Computed values

r2SCAN on HSE06 geometries gives a Cu–N defect pair (Cu_i–N_O) in m-HfO2 (charge -1, spin 1/2, on the O site with 4 Hf at a mean 2.20 Å, about C1 symmetry, nucleus: O with 4 Hf at 2.11 to 2.29 Å, 2.87 Å from the atom with the most spin) (remark: this charge is never the stable one) a ¹⁷O C_Q of -0.47 MHz and a local spin population from Voronoi analysis of 0.066 electrons.
HSE predicts that a Si vacancy with added H near the interface of amorphous SiO2 on amorphous InGaZnO4 (1.8 Å into the amorphous SiO2 from interface 1) (remark: one site in one model; includes a wider rearrangement of the stack; not checked against measurements) has a binding energy of H relative to a free H atom (positive if bound), charge state +1 before and after binding of 5.37 eV, a binding energy of H relative to a free H atom (positive if bound), charge state 0 before and after binding of 4.60 eV, a binding energy of H relative to a free H atom (positive if bound), charge state -1 before and after binding of 5.04 eV and an energy gain on capture of a free H atom (positive if bound), Fermi level at the centre of the a-InGaZnO4 gap of 5.37 eV.